Calculated properties

compound & space group & system & functional & result \\
\hline
Pt₂TiSi & Pmc2₁ & - & PET-OMAD-S (machine-learned potential) & lowest optical phonon at the zone centre (negative if imaginary) 68.47 cm⁻¹ \\
Sr₃Zr₂HfO₉ & P4/mmm & - & SevenNet-l3i5 (machine-learned potential) & lowest optical phonon at the zone centre (negative if imaginary) -71.66 cm⁻¹ \\
Sb₂TaNbS₈ & - & nanosheet, both in-plane lattice constants changed by +0.5% & PBE & lowest optical phonon at the zone centre (negative if imaginary) -55.98 cm⁻¹ \\
PbBe4SSe4 & Imm2 & - & PET-MAD-S 1.6 (machine-learned potential) & lowest optical phonon at the zone centre (negative if imaginary) 23.57 cm⁻¹ \\
PIN (Pb₂InNbO₆) & Amm2 & - & PBEsol & lowest optical phonon at the zone centre (negative if imaginary) 46.72 cm⁻¹ \\
GeSb2S4 & R3m & at 3 GPa & rVV10 & lowest optical phonon at the zone centre (negative if imaginary) 51.54 cm⁻¹ \\
ordered GaSe₀.₅S₀.₅ & - & nanosheet & CHGNet 0.3.0 (machine-learned potential) & lowest optical phonon at the zone centre (negative if imaginary) 10.61 cm⁻¹ \\
NaBrF₂ & R3̄m & - & PET-MAD-S 1.6 (machine-learned potential) & lowest optical phonon at the zone centre (negative if imaginary) -86.63 cm⁻¹ \\
HfZrO4 & P-4m2 & +3% biaxial strain in the (100) plane, other dimensions held & r²SCAN & lowest optical phonon at the zone centre (negative if imaginary) -80.30 cm⁻¹; mean electronic relative permittivity 4.839; long-wavelength refractive index (mean over directions) 2.200 \\
Zn₄SSe₂Te & Pm & - & PET-OMat-S+D3(BJ) (machine-learned potential) & lowest optical phonon at the zone centre (negative if imaginary) 39.48 cm⁻¹ \\
ScYAl2N4 & Pm & - & PET-MAD-S 1.6 (machine-learned potential) & lowest optical phonon at the zone centre (negative if imaginary) 137.0 cm⁻¹ \\
InGaMgO₄ & R3m & - & PBE & lowest optical phonon at the zone centre (negative if imaginary) 97.66 cm⁻¹ \\
Cd4HgS5 & R3m & - & PET-OMat-S (machine-learned potential) & lowest optical phonon at the zone centre (negative if imaginary) 24.12 cm⁻¹ \\
fluorite cadmium difluoride & - & - & PBE & lowest optical phonon at the zone centre (negative if imaginary) 195.8 cm⁻¹ \\
ordered GaP₀.₅As₀.₅ & R3m & same cell size and shape as In₂PAs & PBEsol & lowest optical phonon at the zone centre (negative if imaginary) 54.18 cm⁻¹ \\
YCuOS & Pmm2 & - & PBEsol & lowest optical phonon at the zone centre (negative if imaginary) 82.72 cm⁻¹ \\